Computed values

clean (010) face of orthorhombic NiSi (Pnma, shortest axis b), C atom (bonded to H and 2 C, and to Si of the surface) of intact adsorbed Pt(MeCp)Me3, coverage 0.89 per nm² by RPBE ΔSCF on r2SCAN+rVV10 geometries (remark: its lab check passed, but had no case like this; the thin slab distorts; the surface is metastable, as it has a lower form; partly dissociated, with a bond stretched by over 18%; at best metastable, as a reacted form is lower) -> C 1s binding energy (referenced to the Fermi level, calibrated to one measured line) 284.47 eV
hydroxylated anatase TiO2(001) at a terminal OH coverage of 4.7 nm⁻², C atom (bonded to 3 H and C; 2.2 Å above the adsorbate-free surface's top heavy atom) of intact adsorbed iPrOH, coverage 0.78 per nm² by PBEsol ΔSCF on r2SCAN+rVV10 geometries (remark: the real surface's full reconstruction is left out) -> C 1s XPS binding energy referred to the vacuum level of the surface before adsorption and calibrated to a single measured peak 290.25 eV